Computed values

When Hf4AlSi (space group P4/mcc) is calculated with r2SCAN, the weighted surface energy of the Wulff shape is 2.13 J m-2, the flatness of the Wulff construction is 1.034, the elongation of the equilibrium crystal habit is 1, the Wadell sphericity of the Wulff polyhedron is 0.97 and the E_f of a 5 nm nanoparticle is -0.229 eV per atom.

We ran r2SCAN+rVV10 on the RuIn3Al8Sb12 (1-11) surface (space group P1) and found that its γ_surf is 0.72 J m-2.

We ran r2SCAN on MgAg5Hg2 (space group Pbam) and found that its atomic volume is 18.4 Å3/atom.

We ran r2SCAN on KMgSb (space group P4/nmm) and found that its ion-clamped dielectric constant (r²SCAN) is 6.57.

When Cu2MgSiSe4 (space group Pmn21) is calculated with r2SCAN, the ion-clamped dielectric constant (r²SCAN) is 7.04.

When Hf6Os7Al16 (space group Fm-3m) is calculated with PBEsol, the enthalpy of formation is -0.51 eV per atom.

When NbTe5 (space group P21/m) is calculated with r2SCAN+D4, the enthalpy of formation is -0.27 eV per atom.

When the Mg4CdTe5 (210) surface (space group I-4) is calculated with r2SCAN+rVV10, the γ_surf is 0.45 J m-2.